## rutile TiO2 in P42/mnm, interstitial H, charge 0, spin 1/2, about C1 symmetry, nucleus: Ti with 6 O at 1.88 to 2.02 Å, 2.83 Å from the atom with the most spin
DD-PBE0 on HSE06 geometries results
remark: hardly checked against measurements for such a metal; much of the isotropic part may be the PAW potential's error; the orbital term is left out, and may be large
isotropic part of the ⁴⁷Ti hyperfine tensor: 5.55 MHz